Simulation summary

Compound; System; Method; Remark; Result
clean Ge(100)-p(2×2) surface with asymmetric dimers; "surface Ge atom (bonded to 3 Ge, and to C of the adsorbate; 0.5 Å below the adsorbate-free surface's top heavy atom) beside intact adsorbed RuCp2, coverage 0.78 per nm²"; PBEsol ΔSCF on r2SCAN+rVV10 geometries; "its lab check passed, but had no case like this; partly dissociated, with a bond stretched by over 18%; a 3p hole stands in for the 3d one"; "Ge 3d5/2 binding energy (referenced to the vacuum level of the adsorbate-free surface, calibrated to one measured line) 33.77 eV; ΔE_B(Ge 3d5/2) relative to the substrate line -0.06 eV"
bare Si0.5Ge0.5(100), with buckled dimers (p(2×2)); "surface Ge atom (bonded to 2 Si and Ge, and to Hf of the adsorbate; 0.2 Å below the adsorbate-free surface's top heavy atom) beside intact adsorbed Hf(NMe2)4, coverage 0.82 per nm²"; r2SCAN ΔSCF on r2SCAN+rVV10 geometries; "its lab check passed, but had no case like this; one random arrangement of the alloy; a 3p hole stands in for the 3d one; a bond of the surface opens"; "Ge 3d5/2 binding energy (referenced to the vacuum level of the adsorbate-free surface, calibrated to one measured line) 33.36 eV; ΔE_B(Ge 3d5/2) relative to the substrate line -0.56 eV; Ge 3d5/2 XPS shift due to initial-state effects, measured from the substrate's own peak -0.55 eV; final-state component of the Ge 3d5/2 CLS (referenced to the substrate line) -0.01 eV"